Compound; Symmetry; Case; Functional; Remark; Result
alpha-cristobalite SiO2 (101) surface carrying 4.9 × 10¹⁴ single silanols/cm²; -; "band of the bend of OH bonded to Si (mixed with the Si-O stretch of OH bonded to Si; motion of the slab's own bonds; 5 modes per cell) at the reacting site after the step O-SiMe3* + Al2Me6 → O-Al2Me5* + SiMe4 (earlier: SiMe3(NMe2) binds at O-H and loses NMe2 as HNMe2), supercell cross-section 1.6 nm²"; r2SCAN+rVV10; "such values missed their lab check in r2SCAN+rVV10; the product may have lower forms"; harmonic wavenumber (intensity-weighted mean) 879 cm-1
tetragonal Ru2Al3; I4/mmm, No. 139; isolated 0.36 nm thick (101) slab, atomic layers: 6, termination: Al on both faces, as-cut spacing to next Al layer: 0.58 Å, temperature: 300 K, transport direction: [010]; RPBE on rescaled r2SCAN geometries; "not checked against measurements; partly reconstructed from the ideal cut"; "ballistic conductance per width (Fermi level shifted by -0.2 eV) 3.47 G₀/nm; ballistic conductance per width (Fermi level shifted by -0.1 eV) 3.25 G₀/nm; ballistic conductance per width (Fermi level shifted by +0.1 eV) 2.70 G₀/nm; ballistic conductance per width (Fermi level shifted by +0.2 eV) 2.59 G₀/nm"
luzonite Ga3AlAs4; -; platinum-for-gallium substitution, chemically ordered alloy; r2SCAN with HSE06 band edges; -; lowest stable charge -2 e
In-Ga-Zn oxide (amorphous, 1:3:6 metal atomic ratio); -; "O atom (bonded to 1 Ga and 2 Zn; 2.62 Å from the defect) at an O vacancy holding two H (charge +2; as one H on metal and a hydroxyl; the missing O was bonded to 1 Ga and 3 Zn; nearest metals Ga at 1.6 Å, Zn at 2.1 Å, Zn at 2.1 Å, Zn at 2.6 Å and In at 3.4 Å)"; LAK on r2SCAN geometries; "such values missed their lab check; a learned potential made the glass"; quadrupole coupling C_Q of ¹⁷O -4.62 MHz
3C-SiC; -; platinum at an interstitial site, 1×10²⁰ cm⁻³ of defects in the +2 charge state, neglecting phonon-carrier scattering; r2SCAN + T-matrix and Boltzmann transport; "this method missed its lab check on dopants that give free carriers; the defect's scattering is probably a little low; may not be converged in the phonon mesh"; "lattice thermal conductivity at 300 K (free paths limited by boundaries to 20 nm) 26.5 W/(m K); lattice thermal conductivity at 300 K (free paths limited by boundaries to 100 nm) 51.7 W/(m K); lattice thermal conductivity at 300 K (free paths limited by boundaries to 1000 nm) 73.9 W/(m K)"
pyridine adsorbed on bare diamond(100), with symmetric dimers (2×1); -; coverage 0.99 per nm², intact; HSE06-D3//r2SCAN+rVV10; the same calculation in r2SCAN+rVV10 missed its lab check; adsorption energy (negative if bound) -6.28 eV
bare w-ZnO(10-10); -; "surface Zn atom (bonded to 3 O, and to C of the adsorbate; 0.3 Å above the adsorbate-free surface's top heavy atom; one of 2 alike) beside the adsorbed product of the step AlMe2* → AlMe* + Me* (earlier: AlMe3 monomer dissociates at its bond to Me), surface coverage 0.75 nm⁻²"; PBEsol ΔSCF on r2SCAN+rVV10 geometries; "its lab check passed, but had no case like this; its calibration, in a metal, may not carry over; the product may have lower forms"; core-level Zn 2p3/2 binding energy (from the vacuum level of the adsorbate-free surface, calibrated to one measured line) 1026.09 eV
C-type (bixbyite) In2O3(111) without adsorbates; -; "surface O atom (bonded to 3 In, and to Hf of the adsorbate; 0.4 Å below the adsorbate-free surface's top heavy atom) beside intact adsorbed Hf(NMe2)4, surface coverage 0.56 nm⁻²"; r2SCAN ΔSCF on r2SCAN+rVV10 geometries; its lab check passed, but had no case like this; "core-level O 1s binding energy (from the vacuum level of the adsorbate-free surface, calibrated to one measured line) 535.12 eV; core-level O 1s binding-energy shift (relative to the substrate's own line) 0.18 eV; initial-state part of the O 1s shift (relative to the substrate's own line) 0.05 eV; final-state (screening) part of the O 1s shift (relative to the substrate's own line) 0.13 eV"
bare Rh(111); -; O atom (bonded to Mo) of intact adsorbed MoOCl4, coverage 1.01 per nm²; r2SCAN ΔSCF on r2SCAN+rVV10 geometries; "not checked against measurements; at best metastable, as a reacted form is lower"; initial-state part of the O 1s shift (relative to O bonded to Mo in gaseous MoOCl4, after adding the adsorbate-free surface's work function) -1.32 eV
perfect crystal of fcc Cu; -; 0 K tensile loading normal to (771), laterally clamped and unsheared, slip excluded by the minimal cell, tension-positive convention; r2SCAN; -; "normal stress (at 31.5% strain) 21.9 GPa; normal stress (at 33% strain) 21.9 GPa; normal stress (at 36% strain) 21.9 GPa; normal stress (at 39% strain) 21.7 GPa"
baddeleyite (ZrO2); -; complex of a chlorine-for-oxygen substitution and a fluorine-for-oxygen substitution, charge +1, spin 1/2, on the O site with 3 Zr at a mean 2.09 Å and the O site with 3 Zr at a mean 2.09 Å, about C1 symmetry, nucleus: Zr with 7 O at 2.05 to 2.28 Å, 3.18 Å from the atom with the most spin; HSE06; "hardly checked against measurements for such a metal; much of the isotropic part may be the PAW potential's error; the isotropic part is numerically unsure by about 3 MHz; the orbital term is left out, and may be large; the isotropic part lacks core polarization"; isotropic ⁹¹Zr hyperfine coupling a 19.8 MHz
gas-phase reaction of SiH3N(CH3)2 with H2O2 giving SiH2(N(CH3)2)(OOH) and H2; -; -; PW6B95-D3(BJ)//ωB97X-D3(BJ); -; reaction enthalpy at 298 K -96.9 kJ/mol
orthorhombic TiSi; Pnma, No. 62; germanium-for-silicon substitution, rich limits from the elemental reference phases or the onset of spontaneous vacancy formation, neglecting secondary compound phases; optB86b-vdW on r2SCAN geometries; not checked against measurements; "solution energy (Ti-rich, Ge from bulk Ge) -1.19 eV; solution energy (Si-rich, Ge from bulk Ge) 0.36 eV"
SiHCl3 adsorbed on Si-terminated NbSi2(10-12) precovered with 9.1 Cl per nm²; -; 1.53 nm² cell; rev-vdW-DF2; "this method missed its lab check on clean surfaces; the surface itself rearranges; the layer rearranges into a lower form than its reference; an adsorbed state may be short-lived; the layer has a lower arrangement that the search missed; the search may have missed a lower arrangement of the layer; may include a further rebuilding of the surface"; "adsorption energy (negative if bound) -0.35 eV; change in adsorption energy from the clean surface (positive if weaker) 0.04 eV"
amorphous InGaZnO4 with 6.9 OH per nm²; -; "band of the bend of OH bonded to Ga and In (the lower in wavenumber of 2 such; one mode per cell) at the reacting site after the step O-H* + Si(OEt)4 → O-Si(OEt)3* + EtOH, 1.2 nm² cell"; r2SCAN+rVV10; "not checked against measurements; one small patch, and a learned potential made the glass; the product may have lower forms; less sure, as it couples to atoms that were held"; infrared intensity (per cell, field normal to the surface) 16 km/mol
amorphous Ga-Zn-O with Ga:Zn = 5:1; -; "Zn atom (bonded to 4 O and 1 H; to 4 O without the defect; 2.06 Å from the defect) at interstitial H (charge -1; as H on metal; nearest metals Ga at 1.5 Å, Zn at 2.1 Å, Ga at 2.5 Å, Ga at 2.8 Å and Ga at 2.9 Å)"; LAK on r2SCAN geometries; "such values missed their lab check; a learned potential made the glass; usually not the lowest form at this charge"; quadrupole coupling C_Q of ⁶⁷Zn 21.3 MHz
hexagonal La2O3; -; chromium-for-lanthanum substitution, charge -1, spin 2, about C1 symmetry, nucleus: O with 3 La at 2.27 to 2.34 Å, 3.29 Å from the atom with the most spin; HSE06; -; "isotropic ¹⁷O hyperfine coupling a -1.53 MHz; axial ¹⁷O hyperfine coupling b (A∥ = a + 2b) -0.49 MHz; quadrupole coupling eQVzz/h of ¹⁷O 1.03 MHz; field-gradient asymmetry η 0.83; net spin on the atom (in its Voronoi cell) 0.013 electrons; net s spin on the atom (in its PAW sphere) 0.001 electrons"
bilayer of H-MoSTe (S-Mo-Te from the bottom) midway between AbA BcB and AbA CaC stacking; -; anion positions in capital letters, lowest atomic plane first; optB86b-vdW; "not checked against measurements; rough, as the gap is nearly or fully closed"; electrostatic potential step (vacuum above minus below) 2566.3 mV
decomposition of CH3NH* to CH3* + NH* on D0₂₃-structured (I4/mmm) ZrAl3(110) with Al termination; -; -; optB88-vdW//rev-vdW-DF2; not checked against measurements; reaction energy (each species adsorbed separately) -0.30 eV
beta-Ga2O3; C2/m; Ca on Ga's site next to a vacancy of O, on the O site with 3 Ga neighbours at a mean 1.91 Å and the Ga site with 6 O neighbours at a mean 2.00 Å, net spin 0 μB at charge +1 and 1 μB at charge 0; HSE06; one charge is never the lowest (negative U); "transition level above valence band (+1/0) 3.49 eV; transition level below conduction band (+1/0) 0.71 eV"
gas-phase protolysis Mo((CH3)3CN)2(N(CH3)2)2 + HCOOH → Mo((CH3)3CN)2(N(CH3)2)(HCOO) + HN(CH3)2; -; -; r2SCAN-D4//ωB97X-D3(BJ); the same calculation in ωB97M-V missed its lab check on transition metals' reaction enthalpies; reaction enthalpy at 298 K -44.6 kJ/mol
sapphire (Al2O3); -; complex of a carbon-for-aluminum substitution and an aluminum vacancy defect, charge-state-specific ground-state geometry; HSEsol; "the spin is unsure; not checked against measurements"; relaxation volume (charge 0) 4.5 Å³
perovskite BaZrO3 with 1 Zn and 2 Ta both substituting for Zr per 8 formula units; -; minimum-energy configuration among those sampled, fully optimized, P4/mmm symmetry, a ≤ b ≤ c in pseudocubic notation; r2SCAN+rVV10; "not checked against measurements; its symmetry isn't settled"; "lattice constant a 4.136 Å; lattice constant b 4.167 Å; lattice constant c 4.167 Å; volume per formula unit 71.81 Å³; mean bond angle at the anions that join octahedra 180.0 degrees"
gaseous ZnI2; -; name: zinc diiodide; binary-encounter-Bethe (BEB) theory on G0W0 levels//ωB97X-D3(BJ); not checked against measurements; "electron-impact ionization rate coefficient (Maxwellian electrons, kT = 2 eV) 6.6e-16 m³/s; electron-impact ionization rate coefficient (Maxwellian electrons, kT = 3 eV) 4.9e-15 m³/s; electron-impact ionization rate coefficient (Maxwellian electrons, kT = 5 eV) 2.8e-14 m³/s; electron-impact ionization rate coefficient (Maxwellian electrons, kT = 10 eV) 1.2e-13 m³/s"